Calculated properties

1. Si(111):H (1 H per top Si), etch step (*Si)Ge(OH)3 + HCl(g) → *SiH + GeCl(OH)3(g) (HCl breaking the last Ge-Si back bond), 1.15 nm² supercell: r2SCAN+rVV10 interatomic distance between the newly bonded Si and H atoms in the product 1.50 Å